First-principles data

Formula, Symmetry, Theory, ΔH_f [eV atom⁻¹]
ordered K₀.₅Na₀.₅RuAs, "P4mm, tetragonal", r²SCAN+rVV10, -0.45